First-principles data

Compound & Symmetry & Case & Theory & Total energy per atom referenced to zero strain [meV/atom] & Direction-averaged in-plane stress σ$_{ip}$ (positive for tension) [GPa] \\
\hline
AlBN2 & Pmn21 & +1% biaxial strain in the (100) plane & r2SCAN meta-GGA & 3.023 & 6.425 \\